First-principles data

compound & system & functional & mean separation of the defect's lithium atom from 3 neighbouring oxygen atoms [Å] \\
\hline
beta-Ga$_{2}$O$_{3}$ & Li replacing Ga (Li$_{\mathrm{Ga}}$), charge -2, at a 6-fold site of Ga, Cs symmetry & HSE06 at r2SCAN's lattice & 2.006 \\